Calculated properties

r2SCAN gives the oxygen vacancy complexed with hydrogen in the vicinity of the interface of amorphous Al2O3 with bixbyite-type In2O3(001) (5.2 Å into the amorphous Al2O3 from interface 1) (remark: one site in one model; one charge is only metastable; the passivant doesn't stay bonded at the defect; includes a wider rearrangement of the stack; the same calculation in HSE06 missed its lab check) an E_V-referenced ε(+3/+2) of bixbyite In2O3 of 5.10 eV and an E_V-referenced ε(+3/+1) of bixbyite In2O3 of 2.84 eV.